DFT results

[r2SCAN shifted to the HSE06 gap] AuIrS2 (space group C2/c): long-wavelength refractive index = 3.43, clamped-ion dielectric permittivity ε(∞) = 11.8, refractive index at 589 nm = 4.31, Δn(λ → ∞) = 0.218, birefringence value (Δn) at λ = 589 nm = 0.751, absorption threshold for vertical transitions at α = 1 μm⁻¹ = 1.60 eV